Formula	Space group	Case	Theory	Remark	Result
indium gallium nitride (In5GaN6)	P3m1	-2% axial strain in the [11-20] direction	GFN1-xTB (tight binding)	-	strain-induced change in total energy 1.816 meV per atom; uniaxial stress (+ tensile, − compressive) -1.754 GPa
Bi3SbTe6	-	2D form, ε_biax = +3.2% in plane	DFT-PBEsol	-	strain-induced change in total energy 13.94 meV per atom; average in-plane stress σ_2D (+ tensile, − compressive) 2.041 N/m
WSSe	-	sheet, +1.5% biaxial strain in its plane	DFT-PBE	doubtful: it includes the strain energy of another functional's geometry	strain-induced change in total energy -6.025 meV per atom
iron aluminum boride (Fe2AlB2)	Cmmm	+0.5% biaxial strain parallel to (100)	SevenNet-l3i5 (machine-learned potential)	-	strain-induced change in total energy 0.222 meV per atom; mean in-plane stress σ_∥ (positive = tensile) 0.795 GPa
barium zirconium tantalum oxide (Ba2ZrTaO6)	P4/mmm	+2% [100] uniaxial strain, lateral dimensions fixed	MACE-MPA-0 (machine-learned potential)	-	strain-induced change in total energy 4.863 meV per atom; uniaxial stress (+ tensile, − compressive) 5.085 GPa
hexagonal manganese telluride	-	+2.4% biaxial strain parallel to (0001)	SevenNet-0 (machine-learned potential)	doubtful: it relaxed to a cell whose proportions differ from the given one's by over 8%	strain-induced change in total energy 8.134 meV per atom; mean in-plane stress σ_∥ (positive = tensile) 2.348 GPa
yttrium scandate (YScO3)	P63/mmc	under biaxial strain of +2.4% in the (10-10) plane, other dimensions fixed	PET-MAD-S 1.6 (machine-learned potential)	-	strain-induced change in total energy 15.63 meV per atom; mean in-plane stress σ_∥ (positive = tensile) 7.407 GPa
TiSn2S3Se3	-	sheet, +1% uniaxial strain along a shortest lattice vector, other dimensions held	DFT-r2SCAN	-	strain-induced change in total energy 0.702 meV per atom; uniaxial membrane stress (negative in compression) 0.646 N/m